First-principles data

PET-OMat-S (machine-learned potential) predicts that the Co-Ru-Ni compound Co3Ru3Ni2 (Pmm2, orthorhombic) has a Voigt–Reuss–Hill shear modulus of 121.0 GPa, an E_Hill of 303.6 GPa, a VRH Poisson's ratio of 0.255, a polycrystalline longitudinal sound velocity of 5.906 km/s, a polycrystalline transverse sound velocity of 3.389 km/s and a θ_D from the mean sound velocity of 492.7 K.
PET-OMat-S (machine-learned potential) predicts that Ni (Fd-3m, cubic) has a Voigt–Reuss–Hill shear modulus of 77.87 GPa, an E_Hill of 204.6 GPa, a C11 of 260.8 GPa, a C12 of 143.7 GPa, a C44 of 94.25 GPa and a VRH Poisson's ratio of 0.313. In the lab, Ni (Fm-3m) shows a Young's modulus of 215 GPa (99% Ni). In the lab, Ni (fcc, Fm-3m) shows a shear modulus of 76 GPa and a Poisson's ratio of 0.32 (polycrystal).
MACE-MPA-0 (machine-learned potential) predicts that Al3NP2 (P3m1, trigonal) has a Voigt–Reuss–Hill shear modulus of 39.26 GPa, an E_Hill of 104.2 GPa, a C11 of 147.7 GPa, a C12 of 68.20 GPa, a C13 of 67.42 GPa and a C33 of 208.1 GPa.
MACE-MPA-0 (machine-learned potential) gives lithium platinum copper oxide (LiPt2CuO6) (R32, rhombohedral) a Voigt–Reuss–Hill shear modulus of 47.68 GPa, an E_Hill of 130.0 GPa, a C11 of 261.0 GPa, a C12 of 167.6 GPa, a C13 of 122.8 GPa and a C33 of 162.5 GPa.
DFT (LDA) predicts that CdHgSeTe (Pmm2, orthorhombic) (remark: doubtful) has a Voigt–Reuss–Hill shear modulus of 14.21 GPa, an E_Hill of 38.99 GPa, a VRH Poisson's ratio of 0.371, a polycrystalline longitudinal sound velocity of 3.147 km/s, a polycrystalline transverse sound velocity of 1.423 km/s and a θ_D from the mean sound velocity of 152.5 K.
PET-MAD-S 1.6 (machine-learned potential) predicts that Ga4NP3 (R3m) has a Voigt–Reuss–Hill shear modulus of 54.80 GPa, an E_Hill of 137.8 GPa, a C11 of 168.1 GPa, a C12 of 62.17 GPa, a C13 of 45.22 GPa and a C33 of 209.3 GPa.
MACE-MPA-0 (machine-learned potential) predicts that barium ruthenium tin oxide (Ba2RuSnO6) (Fm-3m, cubic) has a Voigt–Reuss–Hill shear modulus of 69.10 GPa, an E_Hill of 175.9 GPa, a VRH Poisson's ratio of 0.273, a polycrystalline longitudinal sound velocity of 5.667 km/s, a polycrystalline transverse sound velocity of 3.165 km/s and a θ_D from the mean sound velocity of 433.1 K.
MACE-MPA-0 (machine-learned potential) predicts that the Co-Pt-Sn compound CoPtSn4 (P4/mmm, tetragonal) has a Voigt–Reuss–Hill shear modulus of 30.26 GPa, an E_Hill of 81.39 GPa, a C11 of 123.1 GPa, a C12 of 73.26 GPa, a C13 of 60.81 GPa and a C33 of 150.9 GPa.
PET-OMat-S (machine-learned potential) predicts that L21 Co2MnTi has a Voigt–Reuss–Hill shear modulus of 86.17 GPa, an E_Hill of 216.6 GPa, a C11 of 234.9 GPa, a C12 of 105.1 GPa, a C44 of 104.2 GPa and a VRH Poisson's ratio of 0.257.
DFT-PBEsol gives sodium yttrium fluoride (NaYF4) (R-3m, rhombohedral) a Voigt–Reuss–Hill shear modulus of 32.76 GPa, an E_Hill of 82.00 GPa, a C11 of 131.8 GPa, a C12 of 45.80 GPa and a C13 of 26.18 GPa.
rigid-ion Morse (force field) predicts that barium strontium zirconium oxide (BaSrZr2O6) (Amm2, orthorhombic) (remark: doubtful) has a Voigt–Reuss–Hill shear modulus of 101.7 GPa, an E_Hill of 256.9 GPa, a C11 of 387.0 GPa, a C12 of 78.61 GPa, a C13 of 77.21 GPa and a C33 of 387.9 GPa.
PET-OMAD-S (machine-learned potential) predicts that BeHg3S3Se (R3m, rhombohedral) has a Voigt–Reuss–Hill shear modulus of 14.67 GPa, an E_Hill of 40.62 GPa, a C11 of 68.65 GPa, a C12 of 45.28 GPa, a C13 of 48.37 GPa and a C33 of 127.4 GPa.